Simulation summary

Hf3Co2Ru2Si5 (Pmm2) was studied in DFT (r2SCAN), where its density equals 8.624 g/cm³, its mean NN distance equals 2.385 Å, its unit-cell parameter a equals 4.059 Å, its b-axis length equals 7.920 Å, its c equals 5.965 Å and its ⟨d⟩ from the Ru site to its 8 NNs equals 2.603 Å. Within hybrid DFT (HSE06), MgLi2SnS4 (magnesium lithium tin sulfide) (P-42m, #111) is found to have a density of 2.688 g/cm³, a mean NN distance of 2.416 Å, a unit-cell parameter a of 5.549 Å and a ⟨d⟩ from the Li site to its 4 NNs of 2.430 Å. Within DFT (r2SCAN), Sc4Pd3 (R-3m) is found to have a density of 6.003 g/cm³, a mean NN distance of 2.802 Å, a unit-cell parameter a of 4.615 Å, a c of 22.45 Å and a ⟨d⟩ from the Pd site to its 8 NNs of 2.830 Å. Zr3C (zirconium carbide) (P6322, #182) was studied in DFT (r2SCAN), where its density equals 6.197 g/cm³, its mean NN distance equals 2.306 Å, its unit-cell parameter a equals 5.752 Å, its c equals 5.345 Å and its ⟨d⟩ from the C site to its 6 NNs equals 2.306 Å. Within DFT (r2SCAN), the Mg-Au-Ga compound MgAu2Ga (Fm-3m, #225) (+2.4% biaxial strain in the (001) plane) is found to have a density of 11.94 g/cm³, a mean NN distance of 2.807 Å, a shortest Mg nearest-neighbour distance of 2.807 Å, a longest Mg bond length in the first coordination shell of 2.807 Å and a strain component in the direction normal to (001) of -4.573 %. the Ni-In-Sn compound Ni9InSn2 (P-6m2, #187) was studied in DFT (PBEsol), where its density equals 8.960 g/cm³, its mean NN distance equals 2.450 Å, its unit-cell parameter a equals 2.906 Å, its c equals 22.31 Å and its ⟨d⟩ from the Ni site to its 12 NNs equals 2.688 Å. CN (P63mc, #186) was studied in DFT (r2SCAN), where its density equals 3.337 g/cm³, its mean NN distance equals 1.320 Å, its unit-cell parameter a equals 2.657 Å, its c equals 4.236 Å and its minimum nearest-neighbour distance for C equals 1.320 Å. Within DFT (PBEsol), Ca2ZnWO6 (Fm-3m) is found to have a density of 5.878 g/cm³, a mean NN distance of 2.089 Å, a unit-cell parameter a of 7.833 Å and a ⟨d⟩ from the Ca site to its 12 NNs of 2.770 Å. Within r²SCAN+D3(BJ), SnO2 (R-3m) is found to have a density of 6.409 g/cm³, a mean NN distance of 2.094 Å, a unit-cell parameter a of 3.202 Å, a c of 39.58 Å and a ⟨d⟩ from the O site to its 3 NNs of 2.094 Å. In the lab, SnO2 (tetragonal, P42/mnm) shows a density of 6950 kg/m³ (293 K). Li5PSe (P4/mmm, #123) was studied in hybrid DFT (HSE06), where its density equals 2.294 g/cm³, its mean NN distance equals 2.556 Å, its unit-cell parameter a equals 4.136 Å, its c equals 6.121 Å and its ⟨d⟩ from the Se site to its 8 NNs equals 2.534 Å. TiHf2S3Se3 (R3) was studied in r²SCAN+rVV10, where its density equals 5.991 g/cm³, its mean NN distance equals 2.510 Å, its unit-cell parameter a equals 6.274 Å, its c equals 18.00 Å and its ⟨d⟩ from the Hf site to its 6 NNs equals 2.591 Å. Within DFT (PBEsol), Mn5CoSi6 (manganese cobalt silicide) (Immm, #71) (remark: not the ground state) is found to have a density of 5.302 g/cm³, a mean NN distance of 2.385 Å, a unit-cell parameter a of 4.877 Å, a b-axis length of 7.710 Å, a c of 8.365 Å and a ⟨d⟩ from the Si site to its 6 NNs of 2.397 Å.